[rev-vdW-DF2] pristine (100) facet of Cu, ordered monolayer of the alcohol C8H18O (R-OH → RO* + ½ H2, R = octyl), 5.26 molecules per nm², 2 per cell: number of gauche torsions along the tails, Ng = 0 per cell, ⟨N_bonds⟩ (molecule–surface) = 3 per molecule, mean bonding distance between oxygen in the molecule and copper in the surface = 2.10 Å
[r²SCAN on HSE06 geometries] indium gallium zinc oxide (InGaZnO₄) (P2/m, monoclinic), vanadium substituting for Ga, Ga and Zn ordered in rows, charge 0, spin 1, about Cs symmetry, nucleus: V with 5 O at 1.89 to 2.14 Å, part of the defect and with the most spin (remark: not checked against measurements): ⁵¹V quadrupolar coupling constant = 7.51 MHz
[HSE06] O vacancy with added 2 H near the interface of Hf0.5Zr0.5O2/SiO2 on Si(001), 0.1 Å into the amorphous SiO2 from interface 2, the first interface of SiO2 with Hf0.5Zr0.5O2 (remark: one site in one model; not checked against measurements): Eb relative to 2 free H atoms (positive if bound), at fixed charge q = +2 = 4.74 eV, Eb relative to 2 free H atoms (positive if bound), at fixed charge q = 0 = 6.00 eV, binding energy relative to 2 free H atoms (positive if bound), Fermi level at the VBM of Si = 4.74 eV, energy to remove 2 H atoms to the free-atom limit, Fermi level at the Si midgap = 5.12 eV, energy released on binding 2 free H atoms, EF = E_CBM of Si = 6.00 eV
[r2SCAN] Ir (Fm3̄m, cubic), Mn_Ir + H_i defect complex, 108-site supercell, 3.28 Å apart, sharing 3 host neighbours, H beside 6 Ir: local magnetic moment on Mn = 3.57 μ_B, local magnetic moment on H = 0.00 μ_B
[ωB97X-D3(BJ)] gas-phase conversion of Ti(CH₃O)Br₃ to Ti(CH₃O)₂Br₂ via protonolysis by CH₃OH with release of HBr: ΔrS(298 K, 1 bar) = -2.2 J/(mol K), ZPE contribution to the enthalpy of reaction = -11.6 kJ/mol
[r²SCAN molecular dynamics] rearranged form of amorphous HfO2 with F, then modified (O replaced by 2 F: 3.3 per nm²), recoil ejection of HfF5 from the surface, kick along the outward normal to the group HfF5 as a whole with ligands that it shared with its neighbours, which has 1 Hf-O, 1 Hf-F and 4 F-Hf bonds to the surface and whose Hf lies 2.21 Å below the highest atom, 1.19 nm² cell at 0 K, one trajectory after a recoil of 15.99 eV (remark: may be off, as the trajectory didn't conserve energy well; a learned potential made the glass): ΔE_pot(t = 141.78 fs) = 7.60 eV, ΔE_pot(t = 167.52 fs) = 8.79 eV, ΔE_pot(t = 194.36 fs) = 8.71 eV, ΔE_pot(t = 221.36 fs) = 7.92 eV, ΔE_pot(t = 248.36 fs) = 9.43 eV, ΔE_pot(t = 274.94 fs) = 8.43 eV
[transition-state theory with Eckart tunneling on PW6B95-D3(BJ)//ωB97X-D3(BJ)] gas-phase addition Mo((CH3)3CN)2(N(CH3)2)2 + HCl → Mo((CH3)3CNH)((CH3)3CN)(N(CH3)2)2Cl (remark: not checked against measurements; overstated, as the saddle lies below the reactants; may be far slower at low pressure): base-10 logarithm of the limiting high-pressure rate constant k∞ in cm³ molecule⁻¹ s⁻¹ at 100 °C = -10.2, base-10 logarithm of the limiting high-pressure rate constant k∞ in cm³ molecule⁻¹ s⁻¹ at 200 °C = -10.9, base-10 logarithm of the limiting high-pressure rate constant k∞ in cm³ molecule⁻¹ s⁻¹ at 300 °C = -11.4, base-10 logarithm of the limiting high-pressure rate constant k∞ in cm³ molecule⁻¹ s⁻¹ at 400 °C = -11.8
[HSE06-D3//r²SCAN+rVV10] SiMe2(NMe2)2 adsorbed on bare β-Si3N4(0001), coverage 0.67 per nm², reacted: split into SiC6H17N2 (on N and Si) and H (on N), 1 C-H bond opened (remark: not checked against measurements; the surface is metastable, as it has a lower form; other products may be lower): E_ads for reactive adsorption from the gas phase (negative if exothermic) = -5.78 eV
[HSE06-D3//r²SCAN+rVV10] BCl₃ on a GaN(0001) slab with 75% as many Cl as top Ga atoms, coverage 0.95 per nm², intact (remark: not checked against measurements; distant slab atoms move, so it may depend on the cell's size; the slab has an unscreened polarization field): Ead (negative values indicate attraction to the surface) = -0.38 eV
[r2SCAN] tantalum nitride (TaN) (P6̄2m, hexagonal), Ir in an interstitial position (remark: not checked against measurements; may not be converged with the cell's size): E_sol(Ir) vs. bulk Ir = 7.87 eV
[r²SCAN-D4//ωB97X-D3(BJ)] the gas-phase ligand exchange PtH2(CH3)Cp + BH3 → PtH3Cp + BH2CH3 (remark: not checked against measurements; a lower saddle may exist; part of the path wasn't followed, so the barrier may be higher): ΔH‡ (298 K, singlet, vs. separated reactants) = 45.7 kJ/mol
[LDA on r²SCAN+rVV10 geometries] freestanding (100)-oriented rutile SnO₂ (P42/mnm) film 6 cation layers thick, 2×1 cell, with 2 × (O replaced by 2 F) on each face per 30 Å² cell (remark: not checked against measurements): surface energy (mean of both faces, relative to the crystal and free HF and H2O at 0 K) = -0.24 J m-2, energy above bulk rutile (P42/mnm) plus free HF and H₂O at 0 K = -76.5 meV per cation, E_sub per substitution of 2 F for one O on the pristine slab, using HF and producing H₂O (negative when energetically favoured) = -1.687 eV, magnitude of the vacuum-level offset between the two faces = 0.00 eV
[r2SCAN] Co-Al compound CoAl (Pm3̄m, cubic), in tension along [110], other stresses relaxed (remark: run without spin, though a magnetic state lies lower at the highest stress; past the first instability in r2SCAN): energy relative to the unstrained structure at 12.5% tensile strain = 154.5 meV per atom, energy relative to the unstrained structure at 15% tensile strain = 211.1 meV per atom, energy relative to the unstrained structure at 17.5% tensile strain = 272.1 meV per atom, energy relative to the unstrained structure at 20% tensile strain = 336.2 meV per atom, energy relative to the unstrained structure at 22.5% tensile strain = 402.1 meV per atom, energy relative to the unstrained structure at 25% tensile strain = 468.5 meV per atom
[DD-r²SCAN] zinc-blende Si₀.₅Ge₀.₅, Zn substituting for Si, an ordered alloy, net spin 2 μB at charge 0 and 1 μB at charge -1 (remark: the spin is unsure; depends on the cell's size; such barriers missed their lab check, and real ones can be far lower): Marcus hole-capture barrier, q = -1 = 0.14 eV
[HISS] monoclinic Ga₂O₃, pair made of a Ga vacancy defect and N substituting for O, on the Ga site with 4 O neighbours at a mean 1.84 Å and the O site with 3 Ga neighbours at a mean 1.87 Å, net spin 1 μB at charge +1 and 2 μB at charge 0, in a metastable form at charge +1 (remark: it has rearranged away from the named sites; the same atoms are lower as another defect; one charge is never the lowest (negative U)): total mass-weighted distortion ΔQ (+1/0) = 5.69 amu^½ Å, largest atomic displacement between the +1 and 0 charge states = 0.85 Å
[r²SCAN with half a core hole] amorphous Ga-Zn oxide (Ga:Zn = 5:1), O atom (neighbours Ga at 1.84 Å (which has 4 O), Ga at 1.88 Å (5 O), Ga at 1.93 Å (5 O)), defect-free, quenched sample 8, 1 eV broadening, energy scale calibrated to ZnO's measured peak (remark: such values missed their lab check; a learned potential made the glass): rising-edge energy at 0.25 Mb in the O K-edge absorption spectrum = 533.00 eV, O K-edge XAS centroid (528–548 eV) = 539.53 eV, X-ray absorption peak energy Ep (O K edge, 1st of 2 peaks) = 535.3 eV, O K-edge absorption peak energy (2nd of 2 peaks) = 540.2 eV
[RPBE//rev-vdW-DF2] reaction Rh(EtCp)(cod)* → Rh(cod)* + (EtCp)* on Rh(211) precovered with 7.9 NH per nm², 1.78 nm² cell, cod: 1,5-cyclooctadiene (remark: only an estimate, as no saddle converged; the reactant is unbound in this method, so this means little): energy barrier for the surface reaction from the adsorbed initial state = 2.66 eV
[HSE06-D3(BJ)//r²SCAN+rVV10] otherwise clean GaP(110) surface, reaction H2(g) + Cl* → H* + HCl(g) (exchange with a surface group; the molecule's H atom bonds to the surface group's Cl atom, and the rest of the molecule stays on the surface) at a surface Ga atom, a neighbouring P bears H, 1.25 nm² cell (remark: its k-points omit Γ, so the gap may be too wide): calculated thin-slab band gap with surface states for the starting surface = 2.39 eV, energy of the slab's highest occupied state with respect to vacuum prior to reaction = -6.27 eV, energy of the slab's lowest unoccupied state relative to the vacuum level before reaction = -3.87 eV, calculated thin-slab band gap including surface states after the reaction and removal of any gaseous product = 2.41 eV, vacuum-referenced highest occupied level of the reacted slab once any volatile product has desorbed = -5.97 eV, E_LUMO of the reacted slab vs. vacuum (any gas-phase product removed) = -3.56 eV
[r2SCAN] amorphous indium gallium oxide with an atomic In:Ga ratio of 1:5, O atom (neighbours Ga at 1.78 Å (which has 5 O), Ga at 1.78 Å (4 O); 3.88 Å from the defect) at an O vacancy (charge 0; the missing O was bonded to 2 In and 2 Ga; nearest metals Ga at 1.0 Å, Ga at 2.2 Å, In at 2.2 Å, In at 2.8 Å and Ga at 3.2 Å) (remark: not checked against measurements; a learned potential made the glass; with the core hole its sign may differ): initial-state oxygen 1s core-electron binding energy minus its mean value in the film without defects = -0.90 eV, initial-state O 1s core-level binding energy shift relative to the same atom in the defect-free structure = -1.08 eV
[PBEsol ΔSCF on r²SCAN geometries] fluorite CaF₂, pair made of O substituting for F and La substituting for Ca, charge 0, atom: Ca with 1 O at 2.31 Å and 7 F at 2.36 to 2.42 Å, 2.3 Å from the defect (remark: such values missed their lab check, which had only other elements): ΔEB(Ca 2p) relative to the perfect crystal = -0.56 eV
[r2SCAN] amorphous indium zinc oxide with an atomic In:Zn ratio of 1:2, Zn atom (bonded to 4 O; 3.94 Å from the defect) at an O vacancy (charge 0; the missing O was bonded to 1 In and 3 Zn; nearest metals Zn at 1.5 Å, Zn at 1.7 Å, Zn at 1.8 Å, In at 2.8 Å and In at 2.9 Å) (remark: such values missed their lab check; a learned potential made the glass): ⁶⁷Zn C_Q = 22.8 MHz, EFG asymmetry parameter η = 0.36
[ωB97X-D3(BJ)] gaseous RuH(iPr-amd)(CO)2⁺, doublet, cation of: dicarbonyl(N,N'-diisopropylacetamidinato)hydridoruthenium: θ_max(C–Ru–H) = 86 °, smallest ∠(C–Ru–N) = 104 °, θ_max(C–Ru–N) = 167 °, smallest ∠(H–Ru–N) = 92 °, θ_max(H–Ru–N) = 93 °, bond angle ∠(N–Ru–N) = 61 °
[HISS] Si_Al near the a-Al₂O₃/a-InGa₃Zn₂O₈ interface, 1.2 Å into the amorphous Al2O3 from interface 2, at a site bonded to 4 O (remark: one site in one model; shallow levels aren't counted): only stable charge state within the gap of amorphous InGa₃Zn₂O₈ = 1 e
[r²SCAN+rVV10] fluorinated w-ZnO(101̄0), 11.9 F nm⁻², surface O atom (bonded to 2 Zn, and to Si of the adsorbate; 1.3 Å below the adsorbate-free surface's top heavy atom) beside reacted SiCl4 (split into Cl3Si (on O) and Cl (on Zn)), coverage 0.75 per nm² (remark: the surface is metastable, as it has a lower form; other products may be lower): minimum O–Zn bond length = 1.98 Å, length of the longest oxygen–zinc bond = 1.99 Å, substrate–adsorbate bond distance d(O–Si) = 1.61 Å
[optB88-vdW//rev-vdW-DF2] the reaction Co(acac)3* → Co(acac)2* + acac* on Co/Si-terminated CoSi(100) precovered with 2.6 CH3 per nm², 1.56 nm² cell, acac: acetylacetonate (remark: the same calculation in rev-vdW-DF2 missed its lab check on clean surfaces' barriers; the surface itself rearranges; any barrier to entering the layer is left out; DFT didn't follow the whole path; an earlier saddle may be higher): transition-state energy relative to the gas-phase reactant = -0.93 eV
[harmonic transition-state theory on RPBE//rev-vdW-DF2] reaction Sc(N(CH3)2)3* + H* → Sc(N(CH3)2)2* + HN(CH3)2* on Sc/Si-terminated ScSi(010) (axes c < a < b) (remark: the saddle is only one stage's, and another may be higher; DFT didn't follow the whole path): 200 °C forward rate constant per site at unit coverages, log10(k/s⁻¹) = -6.1, 300 °C forward rate constant per site at unit coverages, log10(k/s⁻¹) = -2.9, 400 °C forward rate constant per site at unit coverages, log10(k/s⁻¹) = -0.5, log₁₀(k_−1/s⁻¹), reverse step, per site with θ = 1 for each reacting adsorbate, T = 300 °C = 6.1
[rev-vdW-DF2 on r²SCAN+rVV10 geometries] glassy SiO₂ of low density, reaction Si-O + H2 → Si-H + H-O of one molecule with one Si-O bond, at the bond with the lowest transition state found (remark: barely checked against measurements; the glass is a bond-switching model; probably about 0.2 eV too low, to judge by coupled cluster on molecules): ΔE‡ relative to the molecule's lowest minimum beside the bond = 2.06 eV
[HSE06-D3(BJ)//r²SCAN+rVV10] (100) face of silicon in the 2×1 reconstruction, with each dimer passivated by one NH₂ and one H and NH₂ confined to one side of the row, etch step (*Si)2(*SiH)Si(NH2) + HCl(g) → (*Si)2SiCl(NH2) + *SiH2 (HCl breaking the Si-Si dimer bond), 1.18 nm² cell (remark: r2SCAN+rVV10 missed its lab check on barriers; a higher saddle may lie on the way; a proton is already shared or passed in the adsorbed state): intrinsic activation barrier (referenced to the adsorbed reactants) = 1.65 eV
[transition-state theory with Eckart tunneling on CCSD(T)//ωB97X-D3(BJ)] gas-phase insertion reaction of SiF₂ with CoCl₂ giving Co(SiClF₂)Cl (remark: the same calculation in ωB97M-V missed its lab check on rates; in ωB97M-V at 300 °C it's limited by collisions, so only an upper bound; overstated, as the saddle lies below the reactants; may be far slower at low pressure; its basis overbinds saddles with such heavy atoms, so the barrier is probably too low): base-10 logarithm of the limiting high-pressure rate constant k∞ in cm³ molecule⁻¹ s⁻¹ at 100 °C = -9.5, base-10 logarithm of the limiting high-pressure rate constant k∞ in cm³ molecule⁻¹ s⁻¹ at 200 °C = -9.4, base-10 logarithm of the limiting high-pressure rate constant k∞ in cm³ molecule⁻¹ s⁻¹ at 300 °C = -9.4, base-10 logarithm of the limiting high-pressure rate constant k∞ in cm³ molecule⁻¹ s⁻¹ at 400 °C = -9.4
[HSE06 on r²SCAN geometries] In-Ga-Zn oxide (amorphous, 1:1:4 metal atomic ratio), Zn atom (bonded to 4 O; 3.13 Å from the defect) at an O vacancy holding one H (charge +1; as H on metal; the missing O was bonded to 2 Ga and 2 Zn; nearest metals Ga at 1.8 Å, Ga at 1.9 Å, Zn at 2.5 Å, Zn at 2.7 Å and Zn at 3.3 Å) (remark: such values missed their lab check; a learned potential made the glass; includes a lasting rearrangement of the glass; the sign means little, as η is near 1): ⁶⁷Zn C_Q = 22.5 MHz
[LAK on r²SCAN geometries] amorphous gallium zinc oxide with an atomic Ga:Zn ratio of 2:1, O atom (bonded to 3 Ga; 3.43 Å from the defect) at an O vacancy (charge +2; the missing O was bonded to 3 Ga; nearest metals Ga at 2.5 Å, Ga at 3.3 Å, Zn at 3.3 Å, Zn at 3.4 Å and Ga at 3.5 Å) (remark: such values missed their lab check; a learned potential made the glass; includes a lasting rearrangement of the glass): ¹⁷O C_Q = 6.49 MHz
[RPBE//r²SCAN+rVV10] HfF4(-111), reaction Hf* + 4 F* + 2 SiH4(g) → Hf vacancy + HfH2F2(g) + 2 SiH3F(g) at a top Hf atom (originally bonded to 6 F), 1.78 nm² cell (remark: r2SCAN+rVV10 missed its lab check on which materials etch): overall ΔE per removed atom = 3.38 eV